Crystal  Symmetry  Functional  Enthalpy of formation [eV atom⁻¹]
orthorhombic Ag  Cmcm  DFT (r2SCAN)  0.0
trigonal CaZn2N2  P-3m1  DFT (r2SCAN)  -0.5
Ba2GeS4  Pnma  DFT (r2SCAN)  -1.7
NdWBO6  P21  r2SCANh  -2.9